Calculated properties

| crystal | symmetry | functional | enthalpy of formation [eV/atom] |
|---|---|---|---|
| NaRuRhP2 (sodium ruthenium rhodium phosphide) | I-4m2 | r2SCAN+rVV10 | -0.75 |